Simulation summary

oxygen vacancy in amorphous Ga–Zn–O (Ga:Zn = 1:2), mean over samples by HSE06 (remark: a learned potential made the glass; not checked against measurements) -> long-range migration barrier from the deepest site (charge +2) 1.56 eV